Calculated properties

optPBE-vdW gives arsenic substituting for sulfur (next to 1 Cu and 3 Ti) in Cu2CoTi3S8 [#166] (1 in 16) a near-Fermi-level density of states (DOS, window half-width ≈ 0.4 eV) of 0.450 states/eV per atom, a degree of spin polarisation around E_F of 9.73 %, a M_tot per cell of 0.756 Bohr magnetons and a max. atomic spin moment m_s of 0.383 Bohr magnetons.
WC gives NaRuF6 [#148] a max. atomic spin moment m_s of 1.996 Bohr magnetons.
MS0 gives niobium substituting for cobalt (6-fold site) in Hf4Co7Ge6 [#229] (1 in 14) (remark: doubtful: it includes the strain energy of another functional's geometry) a substitution energy E_sub of 0.58 eV.
r2SCAN predicts that a freestanding sheet of Hf2SiAsTe2 [#115] (2 layers) has a near-Fermi-level density of states (DOS, window half-width ≈ 0.2 eV) of 0.206 states/eV per atom.
PBEsol predicts that a neutral N vacancy (site 4 of 5) in Ga6N5As [Cm] (24-atom cell) has a near-Fermi-level density of states (DOS, window half-width ≈ 0.4 eV) of 0.162 states/eV per atom.
r2SCAN+D3(BJ) gives a neutral interstitial hydrogen atom in Ti2WMoS8 [#44] (24-atom cell) a maximum host-atom displacement Δr_max of 0.129 Å.
HSE06 predicts that the TiMoAl2 (010) surface [#44] (12.6 Å film) (remark: doubtful: it includes the strain energy of another functional's geometry) has a specific surface energy of 2.00 J/m^2.
PBEsol gives the scheelite-type CaMoO4 (001) surface (5.7 Å film) an E_vac − E_CBM of 3.73 eV.
HSE12s predicts that a (10-11) film of Ta6Mo (about 8 Å thick ({653} on the underlying cubic axes), with Nb for the outermost Ta) has a work function of 3.87 eV.
r2SCAN predicts that silicon substituting for phosphorus in CaAg4P2 [#65] (8.33% Si) has a cell length a of 4.146 Å, a b of 15.11 Å, a lattice constant c of 4.108 Å, a mean distance between the dopant and the closest atom of 2.223 Å and a lattice volume change on a per-atom basis of -0.012 %.
PET-OMat-S (machine-learned potential) predicts that MgZr2Ir3 [#123] has an elastic tensor component C11 of 178.2 GPa, an elastic tensor component C12 of 225.9 GPa, an elastic tensor component C13 of 93.40 GPa, an elastic tensor component C33 of 266.5 GPa and an elastic tensor component C44 of 65.74 GPa.
r2SCAN gives the Sr2SbBr (11-20) surface [#166] (9.5 Å film) a specific surface energy of 0.58 J/m^2.
Experimentally, bulk ZnO (wurtzite, P63mc) has a band gap of 3.35 eV (300 K, direct). HSE06 predicts that the ZnO (100) surface [#62] (14.2 Å film) has a calculated direct band gap of 2.621 eV.
HISS gives Mn2AlSi [#123] a near-Fermi-level density of states (DOS, window half-width ≈ 0.2 eV) of 0.361 states/eV per atom, a degree of spin polarisation around E_F of -49.65 % and a max. atomic spin moment m_s of 3.266 Bohr magnetons.
r2SCAN+D3(BJ)-ATM gives a neutral missing nitrogen atom (site 2 of 3) in In2Al4N3P3 [#156] (48-atom cell) (remark: doubtful: the moment doesn't fit the electron count, so bands are partly filled on this k-mesh) a M_tot per cell of 0.778 Bohr magnetons and a max. atomic spin moment m_s of 0.036 Bohr magnetons.
PBEsol predicts that Pb substituting for Mg (site 2 of 3) in SrMg9Y2 [C2/m] (1 in 27) has a substitution energy E_sub of -0.76 eV.
PBEsol gives the TiTcCoSn (110) surface [#216] (6.5 Å film) a specific surface energy of 2.16 J/m^2.
MACE-MPA-0 (machine-learned potential) predicts that the CoNiAl3 (010) surface [#44] (3.6 Å film) has a specific surface energy of 1.60 J/m^2.
r2SCAN gives gallium substituting for cadmium in Cs2CdNiF6 [#225] (1 in 4) (remark: not the ground state) a M_tot per cell of 7 Bohr magnetons and a max. atomic spin moment m_s of 1.751 Bohr magnetons.
BEEF-vdW predicts that gadolinium substituting for yttrium in Y2ScIn3Se6 [#12] (1 in 6) has a M_tot per cell of 7 Bohr magnetons and a max. atomic spin moment m_s of 6.706 Bohr magnetons.
r2SCAN+SOC predicts that the (10-11) surface of Ta3Mo4 [R-3m] (11.4 Å film) has a work function of 3.87 eV.
PET-MAD-S 1.6 (machine-learned potential) gives Sc3AgIn2 [#123] a bulk modulus of 71 GPa.
PBEsol gives the IrNi2Sb6 (11-20) surface [#162] (13.3 Å film) a work function of 4.66 eV.
r2SCAN predicts that a neutral missing carbon atom (next to 4 Al) in Al4Ta2C5 [#12] (33-atom cell) has a near-Fermi-level density of states (DOS, window half-width ≈ 0.4 eV) of 0.124 states/eV per atom.
MACE-MPA-0 (machine-learned potential) gives the CaLa2ZrO6 (010) surface [#14] (9.0 Å film) a specific surface energy of 0.92 J/m^2.
LDA predicts that Cu2SnCl6 [#146] has a CBM effective mass of 0.38 m0.
SevenNet-l3i5 (machine-learned potential) predicts that Ti4Pt5Zn [P4/mmm] has a Hill shear modulus of 39.00 GPa, an E_VRH of 108.2 GPa, an elastic tensor component C11 of 194.8 GPa, an elastic tensor component C12 of 147.4 GPa, an elastic tensor component C13 of 137.3 GPa and an elastic tensor component C33 of 212.5 GPa.
SCAN+rVV10 predicts that the Ba2SeH2 (10-11) surface [#164] (6.9 Å film) has a calculated direct band gap of 2.719 eV.
PBEsol predicts that a neutral He interstitial in Mn3Zn2Ga2 [C2/m] (28-atom cell) has a maximum host-atom displacement Δr_max of 0.577 Å.
r2SCAN predicts that Mn2B [#140] has a near-Fermi-level density of states (DOS, window half-width ≈ 0.4 eV) of 0.930 states/eV per atom.
r2SCAN gives the Nb2W8Mo (100) surface [#12] (15.6 Å film) a mean nearest-neighbour distance of 2.711 Å, a z_max − z_min of the slab's atomic positions of 14.73 Å and a shortest interatomic distance d_min of 2.683 Å.
Measurements on undoped MgGeP2 (sphalerite, F-43m) find a band gap of 2.0 eV. HSEsol gives bromine substituting for phosphorus in chalcopyrite MgGeP2 (1 in 16) a calculated largest E_g near the Fermi energy of 0.950 eV and a calculated highest occupied to lowest unoccupied eigenvalue gap of 0.842 eV.